## N_O near the SiO2/Al0.25Ga0.75N polar-face interfaces, amorphous SiO2 on Al0.25Ga0.75N(0001) (metal polarity), interface 1, 2.2 Å into the SiO2, Si coordination 2
HSE results
remark: one site in one model; includes a wider rearrangement of the stack; this method missed its lab check
vertical level above valence band of Al0.25Ga0.75N (charge +2 to +1): 2.24 eV
relaxation energy after the vertical transition (charge +2 to +1): 1.39 eV
vertical level above valence band of Al0.25Ga0.75N (charge +1 to +2): -0.34 eV
relaxation energy after the vertical transition (charge +1 to +2): 1.19 eV
mass-weighted displacement ΔQ between the charge states (+2/+1): 2.4 amu^½ Å